According to MACE-MPA-0+D3(BJ) (machine-learned potential), Sr2CaSnO (space group P4/mmm) has an elastic stiffness coefficient c44 of 52.82 GPa, a VRH Poisson's ratio of 0.195, a longitudinal wave velocity of the polycrystalline aggregate of 4.892 km/s, a polycrystalline transverse sound velocity of 3.013 km/s and a Debye temperature derived from elastic moduli of 338.3 K. At the PET-OMat-S (machine-learned potential) level, GaAl2Bi3 (space group P3m1) shows an elastic stiffness coefficient c44 of 18.25 GPa, a VRH Poisson's ratio of 0.266, a longitudinal wave velocity of the polycrystalline aggregate of 3.246 km/s, a polycrystalline transverse sound velocity of 1.834 km/s and a Debye temperature derived from elastic moduli of 188.0 K. According to PET-OMAD-S (machine-learned potential), Ta5Pd (space group P4/mmm) has an elastic stiffness coefficient c44 of 64.27 GPa, a VRH Poisson's ratio of 0.390, a longitudinal wave velocity of the polycrystalline aggregate of 3.926 km/s, a polycrystalline transverse sound velocity of 1.667 km/s and a Debye temperature derived from elastic moduli of 217.4 K. At the PET-OMAD-S (machine-learned potential) level, ordered AlP0.4As0.4Sb0.2 (space group R3m) shows an elastic stiffness coefficient c44 of 30.91 GPa, a VRH Poisson's ratio of 0.287, a Vickers hardness predicted by an empirical model of 5.108 GPa, a longitudinal wave velocity of the polycrystalline aggregate of 5.787 km/s, a polycrystalline transverse sound velocity of 3.160 km/s and a Debye temperature derived from elastic moduli of 369.1 K. At the SevenNet-l3i5 (machine-learned potential) level, Cr2Pt3 (space group I4/mmm) shows an elastic stiffness coefficient c44 of 75.88 GPa, a VRH Poisson's ratio of 0.319, a longitudinal wave velocity of the polycrystalline aggregate of 4.152 km/s, a polycrystalline transverse sound velocity of 2.143 km/s and a Debye temperature derived from elastic moduli of 295.3 K. According to PET-MAD-S 1.6 (machine-learned potential), RbK4CuBi2 (space group R-3m) has an elastic stiffness coefficient c44 of 2.17 GPa and a VRH Poisson's ratio of 0.356. According to MACE-MPA-0 (machine-learned potential), ZrWCoSi2 (space group I-4m2) has an elastic stiffness coefficient c44 of 47.78 GPa and a VRH Poisson's ratio of 0.403. According to rVV10, SnSbAs2 (space group R3m) has an elastic stiffness coefficient c44 of -8.86 GPa. According to PET-OMat-S (machine-learned potential), In3NP2 (space group P3m1) has an elastic stiffness coefficient c44 of 28.48 GPa, a VRH Poisson's ratio of 0.299, a Vickers hardness predicted by an empirical model of 4.794 GPa, a longitudinal wave velocity of the polycrystalline aggregate of 4.664 km/s, a polycrystalline transverse sound velocity of 2.496 km/s and a Debye temperature derived from elastic moduli of 292.5 K. At the HISS level, BaPt (space group P6_3/mmc) shows an elastic stiffness coefficient c44 of 17.29 GPa, a VRH Poisson's ratio of 0.334, a longitudinal wave velocity of the polycrystalline aggregate of 2.959 km/s, a polycrystalline transverse sound velocity of 1.478 km/s and a Debye temperature derived from elastic moduli of 158.0 K. At the MACE-MPA-0 (machine-learned potential) level, Sn5Ge2C3 (space group R3m) shows an elastic stiffness coefficient c44 of 5.77 GPa, a VRH Poisson's ratio of 0.409, a longitudinal wave velocity of the polycrystalline aggregate of 3.555 km/s, a polycrystalline transverse sound velocity of 1.392 km/s and a Debye temperature derived from elastic moduli of 169.7 K. According to PET-MAD-S 1.6 (machine-learned potential), MgPd5Hg2 (space group I4/mmm) has an elastic stiffness coefficient c44 of 70.03 GPa, a VRH Poisson's ratio of 0.398, a longitudinal wave velocity of the polycrystalline aggregate of 3.597 km/s, a polycrystalline transverse sound velocity of 1.478 km/s and a Debye temperature derived from elastic moduli of 195.8 K. At the Stillinger-Weber (force field) level, Cd6HgSe7 (space group R3m) shows an elastic stiffness coefficient c44 of 26.65 GPa, a VRH Poisson's ratio of 0.269, a longitudinal wave velocity of the polycrystalline aggregate of 3.885 km/s, a polycrystalline transverse sound velocity of 2.186 km/s and a Debye temperature derived from elastic moduli of 239.2 K. At the GGA-PBEsol level, Zr2Sn (space group P63/mmc) (on the lattice of Ti2Sn) shows an elastic stiffness coefficient c44 of 76.16 GPa, a VRH Poisson's ratio of 0.319, a longitudinal wave velocity of the polycrystalline aggregate of 6.256 km/s, a polycrystalline transverse sound velocity of 3.224 km/s and a Debye temperature derived from elastic moduli of 412.4 K. According to PET-OMat-S (machine-learned potential), Li3AgLu4Se8 (space group P-3m1) has an elastic stiffness coefficient c44 of 12.94 GPa, a VRH Poisson's ratio of 0.293, a longitudinal wave velocity of the polycrystalline aggregate of 3.353 km/s, a polycrystalline transverse sound velocity of 1.813 km/s and a Debye temperature derived from elastic moduli of 212.2 K. According to MACE-MPA-0 (machine-learned potential), PdB (space group I4_1/amd) (remark: doubtful: the cell is unstable against strain in DFT) has an elastic stiffness coefficient c44 of 80.93 GPa and a VRH Poisson's ratio of 0.387. At the PET-OMAD-S (machine-learned potential) level, K2InScI6 (space group R3) shows an elastic stiffness coefficient c44 of 3.44 GPa, a VRH Poisson's ratio of 0.410, a longitudinal wave velocity of the polycrystalline aggregate of 2.074 km/s, a polycrystalline transverse sound velocity of 0.809 km/s and a Debye temperature derived from elastic moduli of 78.31 K. According to MACE-MPA-0 (machine-learned potential), VWIn (space group P3m1) has an elastic stiffness coefficient c44 of 50.76 GPa, a VRH Poisson's ratio of 0.368, a longitudinal wave velocity of the polycrystalline aggregate of 4.658 km/s, a polycrystalline transverse sound velocity of 2.129 km/s and a Debye temperature derived from elastic moduli of 280.2 K. According to PET-OMat-S (machine-learned potential), MnCrP2 (space group P6_3/mmc) (lattice fixed to that of MnWP2) has an elastic stiffness coefficient c44 of 118.5 GPa, a VRH Poisson's ratio of -0.053, a longitudinal wave velocity of the polycrystalline aggregate of 4.817 km/s, a polycrystalline transverse sound velocity of 3.492 km/s and a Debye temperature derived from elastic moduli of 470.0 K. At the PET-OMAD-S (machine-learned potential) level, Li3TaSe4 (space group I-42m) shows an elastic stiffness coefficient c44 of 5.31 GPa, a VRH Poisson's ratio of 0.402, a longitudinal wave velocity of the polycrystalline aggregate of 2.744 km/s, a polycrystalline transverse sound velocity of 1.111 km/s and a Debye temperature derived from elastic moduli of 128.8 K. According to MACE-MPA-0 (machine-learned potential), GeHfO3 (space group R3m) has an elastic stiffness coefficient c44 of 40.26 GPa, a VRH Poisson's ratio of 0.316, a longitudinal wave velocity of the polycrystalline aggregate of 5.182 km/s, a polycrystalline transverse sound velocity of 2.689 km/s and a Debye temperature derived from elastic moduli of 367.0 K. At the MACE-MPA-0 (machine-learned potential) level, Ni2CoCuIn2 (space group P3m1) shows an elastic stiffness coefficient c44 of 30.47 GPa, a VRH Poisson's ratio of 0.387, a longitudinal wave velocity of the polycrystalline aggregate of 4.393 km/s, a polycrystalline transverse sound velocity of 1.889 km/s and a Debye temperature derived from elastic moduli of 262.6 K. According to SevenNet-l3i5 (machine-learned potential), NbMn8Co3 (space group P3m1) has an elastic stiffness coefficient c44 of 51.86 GPa, a VRH Poisson's ratio of 0.339, a longitudinal wave velocity of the polycrystalline aggregate of 5.487 km/s, a polycrystalline transverse sound velocity of 2.705 km/s and a Debye temperature derived from elastic moduli of 398.4 K. According to MACE-MPA-0 (machine-learned potential), In2Al2SbAs3 (space group P3m1) has an elastic stiffness coefficient c44 of 22.19 GPa, a VRH Poisson's ratio of 0.303, a Vickers hardness predicted by an empirical model of 3.751 GPa, a longitudinal wave velocity of the polycrystalline aggregate of 4.341 km/s, a polycrystalline transverse sound velocity of 2.309 km/s and a Debye temperature derived from elastic moduli of 252.7 K. At the EAM (force field) level, Zr2FeNi9 (space group P4/mmm) shows an elastic stiffness coefficient c44 of 94.59 GPa, a VRH Poisson's ratio of 0.349, a longitudinal wave velocity of the polycrystalline aggregate of 4.854 km/s, a polycrystalline transverse sound velocity of 2.335 km/s and a Debye temperature derived from elastic moduli of 340.2 K. According to PET-OMat-S (machine-learned potential), MnNi7 (space group I4/mmm) has an elastic stiffness coefficient c44 of 126.8 GPa, a VRH Poisson's ratio of 0.290, a longitudinal wave velocity of the polycrystalline aggregate of 5.866 km/s, a polycrystalline transverse sound velocity of 3.188 km/s and a Debye temperature derived from elastic moduli of 475.7 K. At the PET-OMat-S (machine-learned potential) level, La3Fe2N6 (space group I4/mmm) shows an elastic stiffness coefficient c44 of 59.18 GPa, a VRH Poisson's ratio of 0.280, a longitudinal wave velocity of the polycrystalline aggregate of 5.909 km/s, a polycrystalline transverse sound velocity of 3.266 km/s and a Debye temperature derived from elastic moduli of 455.4 K. At the PET-OMat-S (machine-learned potential) level, Ga2BP2As (space group I-4m2) (on the lattice of Al2BP2As) shows an elastic stiffness coefficient c44 of 61.43 GPa, a VRH Poisson's ratio of 0.247, a longitudinal wave velocity of the polycrystalline aggregate of 6.078 km/s, a polycrystalline transverse sound velocity of 3.524 km/s and a Debye temperature derived from elastic moduli of 441.4 K. At the PET-OMAD-S (machine-learned potential) level, HfTa2Si2C5 (space group R3m) shows an elastic stiffness coefficient c44 of 43.24 GPa, a VRH Poisson's ratio of 0.333, a longitudinal wave velocity of the polycrystalline aggregate of 5.840 km/s, a polycrystalline transverse sound velocity of 2.925 km/s and a Debye temperature derived from elastic moduli of 416.8 K. According to MACE-MPA-0+D3(BJ) (machine-learned potential), RbTlHg2Sb2 (space group P-3m1) has an elastic stiffness coefficient c44 of 15.38 GPa, a VRH Poisson's ratio of 0.320, a longitudinal wave velocity of the polycrystalline aggregate of 2.289 km/s, a polycrystalline transverse sound velocity of 1.178 km/s and a Debye temperature derived from elastic moduli of 122.9 K. According to MACE-MPA-0 (machine-learned potential), Rb3OsS4 (space group I4/mmm) (remark: doubtful: it relaxed to a cell whose proportions differ from the given one's by over 8%) has an elastic stiffness coefficient c44 of 4.84 GPa, a VRH Poisson's ratio of 0.296, a longitudinal wave velocity of the polycrystalline aggregate of 2.779 km/s, a polycrystalline transverse sound velocity of 1.497 km/s and a Debye temperature derived from elastic moduli of 155.6 K. According to PET-OMat-S (machine-learned potential), TaCo5Al4 (space group P4/mmm) has an elastic stiffness coefficient c44 of 120.7 GPa, a VRH Poisson's ratio of 0.273, a longitudinal wave velocity of the polycrystalline aggregate of 6.259 km/s, a polycrystalline transverse sound velocity of 3.498 km/s and a Debye temperature derived from elastic moduli of 505.0 K.